Within LAK, Sn2Ge3C (P3m1) (+2.4% biaxial strain parallel to (10-10), zero out-of-plane strain) is found to have a density of states within about 0.2 eV of the Fermi level of 0.095 states/eV per atom. Within HSE06, Zr2RuAl3 (R-3m) is found to have a density of states within about 0.2 eV of the Fermi level of 0.578 states/eV per atom, a shear modulus (Hill average) of 88.37 GPa, a Young's modulus (Hill average) of 221.1 GPa, an elastic constant C11 of 247.4 GPa, an elastic constant C12 of 96.50 GPa and an elastic constant C13 of 89.44 GPa. Within HSE06, Lu4Ir2AgAuC2 (I4/mmm) (strained +1.12% in shear between [100] and [001]) is found to have a density of states within about 0.2 eV of the Fermi level of 0.210 states/eV per atom, an energy relative to the unstrained cell of 0.355 meV/atom and a shear stress of 0.556 GPa. Ti3Nb3Ir2 (R32) was studied in WC, where its density of states within about 0.2 eV of the Fermi level equals 0.764 states/eV per atom. ZrMoSe3Te (P3m1) was studied in LDA+SOC, where its density of states within about 0.2 eV of the Fermi level equals 0.297 states/eV per atom. Within LDA, MnTe (P42/mnm) (remark: not the ground state) is found to have a density of states within about 0.2 eV of the Fermi level of 0.427 states/eV per atom, a spin polarisation near the Fermi level of -59.05 % and a largest spin moment on one atom of 4.240 μB. Experiment gives MnTe (NiAs type, P63/mmc) an ordered moment of 5 μB (for Mn). Ta3NbW2 (P4/mmm) was studied in HSE06, where its density of states within about 0.2 eV of the Fermi level equals 0.778 states/eV per atom. Within optB86b-vdW, Sc4Sb3Se (Pm-3m) (in the Sc4As3Se lattice) is found to have a density of states within about 0.2 eV of the Fermi level of 0.261 states/eV per atom. Within PBEsol, LiRuPdIn (F-43m) is found to have a density of states within about 0.2 eV of the Fermi level of 0.799 states/eV per atom, a mean Fermi velocity of 4.022 10⁵ m/s, a shear modulus (Hill average) of 47.58 GPa, a Young's modulus (Hill average) of 127.8 GPa, an elastic constant C11 of 171.0 GPa and an elastic constant C12 of 118.4 GPa. α-NbPd3 (-1.5% biaxial strain parallel to (110), zero out-of-plane strain) was studied in WC, where its density of states within about 0.2 eV of the Fermi level equals 0.465 states/eV per atom and its mean Fermi velocity equals 4.600 10⁵ m/s. Within r2SCAN, LaNiAgGa (R3m) (in the LaNiCuGa lattice) is found to have a density of states within about 0.2 eV of the Fermi level of 0.662 states/eV per atom and a mean Fermi velocity of 3.992 10⁵ m/s. RhPdZnAl (P4mm) was studied in MS2, where its density of states within about 0.2 eV of the Fermi level equals 0.285 states/eV per atom and its mean Fermi velocity equals 6.093 10⁵ m/s. Sc5N4 (R-3m) was studied in LDA (VWN), where its density of states within about 0.2 eV of the Fermi level equals 0.284 states/eV per atom. LaLuS2 (P4/mmm) was studied in r²SCAN+rVV10, where its density of states within about 0.2 eV of the Fermi level equals 0.506 states/eV per atom and its mean Fermi velocity equals 7.215 10⁵ m/s. Cu3Ti-type Cu3Sn (under biaxial strain of -3.6% in the (010) plane) was studied in HSE06, where its density of states within about 0.2 eV of the Fermi level equals 0.198 states/eV per atom and its mean in-plane stress, positive in tension equals -3.980 GPa. PrAuSn (P63mc) was studied in r2SCAN (remark: doubtful: the run may have ended in a false, metastable or unconverged electronic or spin state), where its density of states within about 0.2 eV of the Fermi level equals 2.256 states/eV per atom, its spin polarisation near the Fermi level equals 88.62 % and its largest spin moment on one atom equals 2.263 μB. Within r²SCAN+D4, SrAgO2 (P4/mmm) is found to have a density of states within about 0.2 eV of the Fermi level of 0.152 states/eV per atom and a mean Fermi velocity of 8.434 10⁵ m/s. Sc3RuAg2 (P4/mmm) (uniaxially strained by -1% along [001]) was studied in HSEsol, where its density of states within about 0.2 eV of the Fermi level equals 0.494 states/eV per atom, its energy relative to the unstrained cell equals 0.991 meV/atom and its uniaxial stress, positive in tension equals -0.962 GPa. MgTiCuZn (F-43m) (external pressure of 20 GPa) was studied in PBEsol, where its density of states within about 0.2 eV of the Fermi level equals 0.470 states/eV per atom and its mean Fermi velocity equals 4.496 10⁵ m/s. Within HSE06, HfZnCuAl (F-43m) (remark: doubtful) is found to have a density of states within about 0.2 eV of the Fermi level of 0.275 states/eV per atom and a mean Fermi velocity of 6.268 10⁵ m/s. Within r²SCAN+SOC, VPd3 (Pm-3m) (+2.25% uniaxial strain along [111]) (remark: not the ground state) is found to have a density of states within about 0.2 eV of the Fermi level of 1.059 states/eV per atom, a largest spin moment on one atom of 1.624 μB and a largest orbital moment on one atom, in size of 0.024 μB. Within PBEsol, NiRhAl2 (I-4m2) is found to have a density of states within about 0.2 eV of the Fermi level of 0.491 states/eV per atom, a mean Fermi velocity of 4.651 10⁵ m/s, an elastic constant C11 of 214.8 GPa, an elastic constant C12 of 225.6 GPa, an elastic constant C13 of 122.6 GPa and an elastic constant C33 of 275.1 GPa. Within optB86b-vdW, Ba2Cu3S5 (Cmmm) (under biaxial strain of +1% in the (001) plane) is found to have a density of states within about 0.2 eV of the Fermi level of 0.343 states/eV per atom. TaRu2Ti (Fm-3m) was studied in LDA, where its density of states within about 0.2 eV of the Fermi level equals 0.946 states/eV per atom and its mean Fermi velocity equals 3.403 10⁵ m/s.